Simulation summary

When a C atom (in C6H18N3Zr; bonded to 3 H and N; one of 6 alike) of the adsorbed product of the step O-H* + Zr(NMe2)4 → O-Zr(NMe2)3* + HNMe2 on monoclinic ZrO2(001) hydroxylated to 7.5 bridged OH groups/nm² (surface coverage 0.93 nm⁻²) is calculated with HSE06 ΔSCF on r²SCAN+rVV10 geometries (remark: its lab check passed, but had no case like this; the product may have lower forms), the C 1s core-level binding energy (CLBE, from the surface's pre-adsorption vacuum level, aligned to one measured peak) is 290.48 eV.
We ran PBEsol ΔSCF on r²SCAN+rVV10 geometries on a C atom (in C8H20N2Si; bonded to N and 3 C; C-N 1.49 Å, C-C 1.53 Å) of reacted SiH2(NHtBu)2 (split into C8H20N2Si (on Ir) and 2 × H (on Ir)) on pristine iridium (111) substrate (surface coverage 0.63 nm⁻²) (remark: its lab check passed, but had no case like this; other products may be lower; a charge-transfer final state, so the main line may lie higher) and found that its C 1s BE (vs. E_F, one-point calibration to experiment) is 285.77 eV.
We ran PBEsol ΔSCF on r²SCAN+rVV10 geometries on a C atom (in C2H6Al; bonded to 3 H and Al; one of 2 alike) of the adsorbed product of the step O-H* + AlMe3 → O-AlMe2* + CH4 on GaAs(110) surface with every topmost Ga capped by one OH and every topmost As by one H (surface coverage 0.74 nm⁻²) (remark: its lab check passed, but had no case like this; the surface is metastable, as it has a lower form; the product may have lower forms) and found that its C 1s core-level binding energy (CLBE, from the surface's pre-adsorption vacuum level, aligned to one measured peak) is 287.59 eV.
We ran r²SCAN ΔSCF on r²SCAN+rVV10 geometries on a C atom (bonded to 3 H and C; one of 3 alike) of intact adsorbed tBuNH2 on hydroxylated monoclinic HfO2(-111), with 2.3 terminal OH and 2.3 bridging OH per nm² (coverage 0.76 per nm²) (remark: its lab check passed, but had no case like this) and found that its C 1s core-level binding energy (CLBE, from the surface's pre-adsorption vacuum level, aligned to one measured peak) is 290.16 eV.
When a C atom (bonded to H and 2 C) of intact adsorbed Pt(MeCp)Me3 on pristine p(2×2)-reconstructed Si(100) with buckled dimers (surface coverage 0.85 nm⁻²) is calculated with r²SCAN ΔSCF on r²SCAN+rVV10 geometries (remark: its lab check passed, but had no case like this; partly dissociated, with a bond stretched by over 18%; at best metastable, as a reacted form is lower), the C 1s core-level binding energy (CLBE, from the surface's pre-adsorption vacuum level, aligned to one measured peak) is 288.98 eV.
We ran RPBE ΔSCF on r²SCAN+rVV10 geometries on a C atom (in C12H33HfN4, which has no bond to the surface; bonded to 3 H and N; C-N 1.45 Å; one of 3 alike) of reacted Hf(NEtMe)4 (turned into C12H33HfN4 (with H from the slab, with no bond to the surface)) on H-covered Ru(0001) (θ = 1 ML, fcc sites) (surface coverage 0.63 nm⁻²) (remark: its lab check passed, but had no case like this; other products may be lower; the hole is probably overscreened in this small cell; a charge-transfer final state, so the main line may lie higher) and found that its C 1s BE (vs. E_F, one-point calibration to experiment) is 286.97 eV.
We ran PBEsol ΔSCF on r²SCAN+rVV10 geometries on a C atom (bonded to O and 3 C; one of 4 alike) of intact adsorbed Hf(OtBu)4 on pristine copper (111) substrate (surface coverage 0.67 nm⁻²) (remark: its lab check passed, but had no case like this; a charge-transfer final state, so the main line may lie higher) and found that its C 1s BE (vs. E_F, one-point calibration to experiment) is 286.72 eV.
When a C atom (in C4H12N2Ti; bonded to 3 H and N; one of 4 alike) of the adsorbed product of the step Ti(NMe2)3* → Ti(NMe2)2* + NMe2* (earlier: Ti(NMe2)4 dissociates at its bond to NMe2) on pristine tungsten (110) substrate (surface coverage 0.88 nm⁻²) is calculated with r²SCAN ΔSCF on r²SCAN+rVV10 geometries (remark: its lab check passed, but had no case like this; the product may have lower forms), the C 1s BE (vs. E_F, one-point calibration to experiment) is 285.48 eV.
We ran HSE06 ΔSCF on r²SCAN+rVV10 geometries on a C atom (in C5H4F3O2, which has no bond to the surface; bonded to H and 2 C) of reacted trifluoroacetylacetone (enol) (split into C5H4F3O2 (with no bond to the surface) and H (on N)) on β-Si3N4(0001) surface with 6.0 NH2 and 6.0 NH groups per nm² (surface coverage 0.67 nm⁻²) (remark: its lab check passed, but had no case like this; other products may be lower) and found that its C 1s core-level binding energy (CLBE, from the surface's pre-adsorption vacuum level, aligned to one measured peak) is 288.05 eV.
We ran r²SCAN ΔSCF on r²SCAN+rVV10 geometries on a C atom (bonded to 3 H and C; one of 4 alike) of intact adsorbed Hf(NEtMe)4 on pristine TiN (100) facet (surface coverage 0.56 nm⁻²) (remark: its lab check passed, but had no case like this; the hole is probably overscreened in this small cell; a charge-transfer final state, so the main line may lie higher) and found that its C 1s BE (vs. E_F, one-point calibration to experiment) is 286.36 eV.
When a C atom (in C4H10GaO3; bonded to 2 H, O and C) of the adsorbed product of the step O-GaEt2* + O3 → O-GaEt(CH2CH2-OOOH)* (earlier: GaEt3 binds at O-H and loses Et as C2H6) on hydroxylated β-Ga2O3(010) at a terminal OH coverage of 5.8 nm⁻² and a bridging OH coverage of 5.8 nm⁻² (surface coverage 0.73 nm⁻²) is calculated with HSE06 ΔSCF on r²SCAN+rVV10 geometries (remark: its lab check passed, but had no case like this; the product may have lower forms), the C 1s core-level binding energy (CLBE, from the surface's pre-adsorption vacuum level, aligned to one measured peak) is 291.58 eV.
We ran HSE06 ΔSCF on r²SCAN+rVV10 geometries on a C atom (in a molecule with no bond to the surface; bonded to 3 H and N; one of 4 alike) of intact adsorbed tetramethylethylenediamine on α-cristobalite SiO2(101) with 4.9 single silanols per nm² (coverage 0.61 per nm²) (remark: its lab check passed, but had no case like this) and found that its C 1s core-level binding energy (CLBE, from the surface's pre-adsorption vacuum level, aligned to one measured peak) is 291.81 eV.
We ran RPBE ΔSCF on r²SCAN+rVV10 geometries on a C atom (bonded to 3 H and N; one of 4 alike) of intact adsorbed W(NtBu)2(NMe2)2 on clean NiSi(010) surface (indexed in Pnma with b as the shortest axis) (surface coverage 0.44 nm⁻²) (remark: its lab check passed, but had no case like this; the thin slab distorts; the surface is metastable, as it has a lower form; partly dissociated, with a bond stretched by over 18%) and found that its C 1s BE (vs. E_F, one-point calibration to experiment) is 285.47 eV.
When a C atom (in C2H6Al; bonded to 3 H and Al, and to Mo of the surface) of the adsorbed product of the step AlHMe2 → AlMe2* + H* on pristine molybdenum (110) substrate (surface coverage 0.89 nm⁻²) is calculated with PBEsol ΔSCF on r²SCAN+rVV10 geometries (remark: its lab check passed, but had no case like this; the product may have lower forms), the C 1s BE (vs. E_F, one-point calibration to experiment) is 283.46 eV.
We ran r²SCAN ΔSCF on r²SCAN+rVV10 geometries on a C atom (in C5H4N; bonded to H and 2 C; 3.7 Å above the adsorbate-free surface's top heavy atom) of reacted pyridine (split into C5H4N (on O and Pt) and H (on Pt)) on Pt(111)-(2×2)-O (θ = 1/4, fcc sites) (surface coverage 0.94 nm⁻²) (remark: its lab check passed, but had no case like this; other products may be lower) and found that its C 1s BE (vs. E_F, one-point calibration to experiment) is 284.31 eV.
When a C atom (in a molecule with no bond to the surface; bonded to 2 H and 2 C; one of 2 alike) of intact adsorbed tricarbonyl(1,3-cyclohexadiene)ruthenium on amorphous Al2O3 with 7.2 OH per nm² (coverage 0.90 per nm²) is calculated with r²SCAN ΔSCF on r²SCAN+rVV10 geometries (remark: its lab check passed, but had no case like this; one small patch, and a learned potential made the glass; the surface is metastable, as it has a lower form), the C 1s core-level binding energy (CLBE, from the surface's pre-adsorption vacuum level, aligned to one measured peak) is 289.96 eV.
When a C atom (in C2H6N; bonded to 3 H and N; one of 4 alike) of the adsorbed product of the step Hf(NMe2)3* → Hf(NMe2)2* + NMe2* (earlier: Hf(NMe2)4 dissociates at its bond to NMe2) on bare anatase TiO2(101) (coverage 0.86 per nm²) is calculated with r²SCAN ΔSCF on r²SCAN+rVV10 geometries (remark: its lab check passed, but had no case like this; the product may have lower forms), the C 1s core-level binding energy (CLBE, from the surface's pre-adsorption vacuum level, aligned to one measured peak) is 290.56 eV.
We ran PBEsol ΔSCF on r²SCAN+rVV10 geometries on a C atom (in C2H5; bonded to 3 H and C) of reacted ZnEt2 (split into C2H5ClZn (with Cl from the slab, on Cl) and C2H5 (on Ge)) on (100)-oriented Si0.5Ge0.5 in the 2×1 dimer reconstruction with one chemisorbed Cl at every dimer atom (surface coverage 0.82 nm⁻²) (remark: its lab check passed, but had no case like this; one random arrangement of the alloy; other products may be lower) and found that its C 1s core-level binding energy (CLBE, from the surface's pre-adsorption vacuum level, aligned to one measured peak) is 289.72 eV.
When a C atom (in C6H14N; bonded to 3 H and C; C-C 1.54 Å; one of 2 alike) of the adsorbed product of the step SiH3(NiPr2) → SiH3* + NiPr2* on pristine AlN (10-10) facet (surface coverage 1.08 nm⁻²) is calculated with r²SCAN ΔSCF on r²SCAN+rVV10 geometries (remark: its lab check passed, but had no case like this; the product may have lower forms), the C 1s core-level binding energy (CLBE, from the surface's pre-adsorption vacuum level, aligned to one measured peak) is 289.81 eV.
We ran HSE06 ΔSCF on r²SCAN+rVV10 geometries on a C atom (in CHO2; bonded to H and 2 O) of reacted HCOOH (split into CHO2 (on Ga) and H (on N)) on pristine GaN (10-10) facet (surface coverage 1.01 nm⁻²) (remark: its lab check passed, but had no case like this; other products may be lower; less sure, as electrons probably drifted into a level that the hole pulls down) and found that its C 1s core-level binding energy (CLBE, from the surface's pre-adsorption vacuum level, aligned to one measured peak) is 293.93 eV.
We ran PBEsol ΔSCF on r²SCAN+rVV10 geometries on a C atom (bonded to 2 H and 2 C; one of 2 alike) of intact adsorbed Ru(EtCp)2 on pristine p(2×2)-reconstructed Ge(100) with buckled dimers (surface coverage 0.78 nm⁻²) (remark: its lab check passed, but had no case like this; partly dissociated, with a bond stretched by over 18%) and found that its C 1s core-level binding energy (CLBE, from the surface's pre-adsorption vacuum level, aligned to one measured peak) is 290.03 eV.
When a C atom (bonded to 3 H and C; one of 2 alike) of intact adsorbed AlMe2(OiPr) on bare cubic TaN(100), distorted (coverage 0.65 per nm²) is calculated with r²SCAN ΔSCF on r²SCAN+rVV10 geometries (remark: its lab check passed, but had no case like this; the thin slab distorts; the surface is metastable, as it has a lower form; the slab is probably too thin, so it may be 0.4 eV off; the hole is probably overscreened in this small cell), the C 1s BE (vs. E_F, one-point calibration to experiment) is 285.95 eV.